First-principles data

When SnBi3AsS7 (space group Cm, #8) is calculated with DFT-PBEsol (remark: doubtful: the cell and its end members may not have kept one structure), the mixing enthalpy with respect to Cm SnBi4S7 and Cm SnAs4S7 is 9.296 meV/atom. We ran DFT (LDA) on SnBi2As2S7 (space group Cm, #8) (remark: doubtful: it includes the strain energy of another functional's geometry) and found that its mixing enthalpy with respect to Cm SnBi4S7 and Cm SnAs4S7 is -17.98 meV/atom.